Computed values

With HSE12s, we obtain for the (001) surface of AgZn4 [C2/m] (11.0 Å film) (remark: doubtful) a WF of 4.0 eV.
With DFT-PBEsol, we obtain for LaOH (11-20) [R-3m, No. 166] (4.0 Å film) a surface energy γ of 0.8 J/m².
Calculations on intermetallic CrPd8 (100) [I4/mmm, No. 139] (4.1 Å film) with PBEsol+DMFT (remark: not the ground state) yield a largest screened d-shell local moment in the paramagnetic phase of 4.355 Bohr magnetons, a largest unscreened (instantaneous) d-shell local moment of 4.438 Bohr magnetons and a quasiparticle mass enhancement factor m*/mb of 1.656.
With PET-OMAD-S (machine-learned potential), we obtain for the (110) surface of YAu4 [C2/m] (10.6 Å film) a surface energy γ of 1.3 J/m².
With r2SCAN+rVV10, we obtain for the (0001) surface of NiSnSb [R-3m] (14.1 Å film) (remark: doubtful: it includes the strain energy of another functional's geometry) a surface energy γ of 0.6 J/m².
Calculations on pseudobrookite Sc2TiO5 (001) (15.0 Å film) with vdW-DF3-opt1 yield an ionization energy of 7.4 eV.
With PET-OMAD-S (machine-learned potential), we obtain for Ta4Te7S [Pm] (remark: doubtful: it includes the strain energy of another functional's geometry) a ΔH_mix relative to TaS2 (R3m) and TaTe2 (R3m) of 6.134 meV per atom.
Calculations on intermetallic PdAg5Sn2 [P3m1, No. 156] with MVS yield a D(E) averaged from about 0.2 eV below to about 0.2 eV above EF of 0.300 states/eV per atom.
Calculations on Ge4Sn2SeTe5 [Cm, No. 8] with hybrid DFT (HSE06) (remark: doubtful: the cells may differ in a second way, such as a distortion that only some of them made, so their differences needn't come from the stated change) yield a direction-averaged hole mass mh (harmonic mean) of 0.512 m0.
Calculations on Mn substituting for Ta in TaCo2Cu [Fm-3m] (1 in 8) with DFT-PBEsol yield a unit-cell parameter a of 5.747 Å, an average distance from the dopant site to its 8 nearest neighbors of 2.430 Å and an atomic volume change ΔΩ/Ω0 of -1.290 %.
With DFT-PBEsol, we obtain for Va_Ga⁰ (next to 2 Ga, 2 Hf and 5 Zr) in ordered Hf0.5Zr0.5Ga [C2, No. 5] (32-atom cell) a D(E) averaged from about 0.4 eV below to about 0.4 eV above EF of 0.680 states/eV per atom.
Calculations on η-Ti4Ni2O with BEEF-vdW (remark: doubtful: it includes the strain energy of another functional's geometry) yield a formation energy per atom of -1.0 eV atom⁻¹.
With DFT-PBEsol, we obtain for Rb2K2HClBr2 [P2/m, No. 10] (remark: doubtful) a me* of 0.82 m0.
With DFT-PBEsol, we obtain for intermetallic Ti3MoGa2 (110) [P4/mmm, No. 123] (9.0 Å film) a D(E) averaged from about 0.2 eV below to about 0.2 eV above EF of 0.995 states/eV per atom.
Calculations on intermetallic ScAuAgGa (110) [F-43m, No. 216] (4.6 Å film) with DFT-PBEsol yield a surface energy γ of 1.2 J/m².
Calculations on the (11-20) surface of LaZnSi (lanthanum zinc silicide) [P-6m2, No. 187] (23.0 Å film) with DFT (r2SCAN) yield an avg. NN distance rNN of 2.676 Å, a vertical distance between the film's topmost and bottommost nuclei of 21.03 Å and a closest atom–atom distance of 2.374 Å.